Mg7Ga5 in C2/m by r2SCAN -> Re εr at 633 nm wavelength -37, imaginary part of the relative permittivity at 633 nm 21
V-Mo-Ni-Ir compound VMoNiIr in Pmmm, no. 47 by r2SCAN -> Re εr at 633 nm wavelength 1.2, imaginary part of the relative permittivity at 633 nm 43
Nb2V5W4 in P-1 by r2SCAN -> Re εr at 633 nm wavelength -1.3, imaginary part of the relative permittivity at 633 nm 25
Y₄Sb₂TeSe in P2/m, no. 10 by r2SCAN+rVV10 -> Re εr at 633 nm wavelength 6.3, imaginary part of the relative permittivity at 633 nm 4.3
Fe3Co4 in R-3m by r2SCAN -> Re εr at 633 nm wavelength -4.2, imaginary part of the relative permittivity at 633 nm 18
Ca-Pd-Pt compound Ca₆Pd₅Pt in Cmmm, no. 65 by r2SCAN -> Re εr at 633 nm wavelength -12, imaginary part of the relative permittivity at 633 nm 8.8
La-Au-Zn-Bi compound La₂Au₄ZnBi in P-3m1, no. 164 by r2SCAN -> Re εr at 633 nm wavelength 0.78, imaginary part of the relative permittivity at 633 nm 19
Hf-Ni-Au compound Hf₂NiAu₃ in P4mm, no. 99 by r2SCAN -> Re εr at 633 nm wavelength 15, imaginary part of the relative permittivity at 633 nm 15